First-principles data

| crystal | space group | case | method | remark | result | experimental value |
|---|---|---|---|---|---|---|
| Ta3Hf2C5 | C2/m, monoclinic | - | r2SCAN | - | energy of formation -0.94 eV/atom | - |
| Ti3Ta2Nb2N7 | R3m | at 3 GPa | rSCAN | - | density of states within about 0.4 eV of the Fermi level 0.406 states/eV per atom | - |
| BeSiAs2 | P-6m2, hexagonal | - | rev-vdW-DF2 | doubtful | mean distance to the nearest neighbour 2.388 Å; lattice constant a 4.136 Å; lattice constant c 4.850 Å; mean distance from the As site to its 3 nearest neighbours 2.388 Å | - |
| Mo2F5 | C2/c, monoclinic | - | PBEsol | not the ground state | volume 15.6 Å³/atom | - |
| MoP | P-6m2 | +0.8% uniaxial strain along [11-20] | PET-MAD-S 1.6 (machine-learned potential) | - | energy relative to the unstrained cell 0.824 meV/atom; uniaxial stress, positive in tension 2.314 GPa | - |
| Lu3Ru2 | P63/m | - | PET-MAD-S 1.6 (machine-learned potential) | - | volume 22.1 Å³/atom | - |
| diamond (carbon) | - | (001) plane strained biaxially by -0.5% | PBE | - | lowest optical phonon at the zone centre (negative if imaginary) 1300 cm⁻¹; mean electronic relative permittivity 5.843; long-wavelength refractive index (mean over directions) 2.417; birefringence (extraordinary less ordinary index) 0.015 | unstrained C (diamond, Fd-3m): electronic permittivity 5.7, refractive index 2.41 (average index); unstrained C (graphite, P63/mmc): size of the birefringence 0.5 (single crystal) |
| HfSrTe6 | - | isolated sheet, strained +2% along both in-plane axes | r2SCAN | - | density of states within about 0.2 eV of the Fermi level 0.391 states/eV per atom | - |
| antimony sulfide (Sb2S3) | R-3m, rhombohedral | (0001) plane strained biaxially by +1.5% | LDA | without LO-TO splitting | top optical phonon 284 cm-1 | - |
| Pd5ZnBr2 | - | isolated sheet | WC | - | density of states within about 0.2 eV of the Fermi level 0.818 states/eV per atom | - |
| VBiAs2Cl2 | Pm, monoclinic | with the lattice vectors of LuVAs2Cl2 | PBE+D3(BJ) | - | net moment 0.29 μB/atom | - |
| W2InCuO8 | C2/c, monoclinic | - | PBE | doubtful: it includes the strain energy of another functional's geometry | energy of formation -1.77 eV/atom | - |